{"compound": "hydroxylated monoclinic HfO2(-111), with 2.3 terminal OH and 2.3 bridging OH per nm²", "system": "band of the skeletal bend at Mo bonded to Cl and four O (mixed with the skeletal bend at Hf bonded to seven O; one mode per cell) at the reacting site after the step O-H* + MoO2Cl2 → O-MoO2Cl* + HCl, 1.3 nm² cell", "method": "r2SCAN+rVV10", "remark": "such values missed their lab check in r2SCAN+rVV10; the product may have lower forms; less sure, as it couples to atoms that were held", "harmonic frequency [cm⁻¹]": 306, "ω_harm (D in place of H) [cm⁻¹]": 305}
{"compound": "hydroxylated α-cristobalite SiO2(101) (single silanols, 4.9 OH/nm²)", "system": "band of the Si-O stretch of OH bonded to Si (mixed with the motion of the slab's own bonds; 2 modes per cell) at the reacting site before the step O-HfI3* + NH3 → O-HfI2(NH2)* + HI (earlier: HfI4 binds at O-H and loses I as HI), 1.6 nm² cell", "method": "GGA-PBEsol", "remark": "such values missed their lab check in r2SCAN+rVV10", "harmonic band position averaged over modes with intensities as weights [cm⁻¹]": 957}
{"compound": "Ru(0001) with no preadsorbed species", "system": "band of the antisymmetric W-F stretch of F bonded to Ru and W (one mode per cell) at the reacting site before the step WF4* → WF3* + F* (earlier: WF6 dissociates at its bond to F, then the fragment gives F to the face), 1.0 nm² cell", "method": "GGA-PBEsol", "remark": "such values missed their lab check in r2SCAN+rVV10", "harmonic frequency [cm⁻¹]": 505}
{"compound": "Mo(110) with no preadsorbed species", "system": "band of the Si-Cl stretch of Cl bonded to Si (mixed with the symmetric Mo-Si stretch of Si bonded to Cl and three Mo; one mode per cell) at the reacting site after the step SiH2Cl2 → SiH2Cl* + Cl*, 1.1 nm² cell", "method": "r2SCAN+rVV10", "remark": "such values missed their lab check in r2SCAN+rVV10; the product may have lower forms", "harmonic frequency [cm⁻¹]": 587, "ω_harm (D in place of H) [cm⁻¹]": 585}